Computed values

Task: estimate the rev-vdW-DF2 result for solid Zr(C16H29Si)(C7H7) (C16H29Si has SMILES Cc1c(C(C)C)c(C(C)C)c(C)[c-]1[Si](C)(C)C, C7H7 has SMILES C1=CC=C[CH-]C=C1) (molecular crystal, space group Cmce, 4 formula units per primitive cell).
Answer: mean Zr-C bond length 2.419 Å, shortest intermolecular C-H contact 2.71 Å, shortest intermolecular H-H contact 2.19 Å and shortest intermolecular C-C contact 3.49 Å